Calculated properties

Q: What does r²SCAN+rVV10, harmonic give for BeGeTeZr<sub>2</sub> (space group P-6m2) (element: Ge)?
A: The root-mean-square displacement of Ge along one axis at 298 K by r2SCAN with dispersion forces is 0.062 Å.